First-principles data

Bi2ZnCoO6 [R3, no. 146] by r²SCAN+U => modulus of rigidity 52.1 GPa, Young's modulus 137 GPa, Poisson's ratio ν 0.31, crystal density 8.92 g/cm^3, bulk modulus 115 GPa, universal anisotropy index A^U 0.50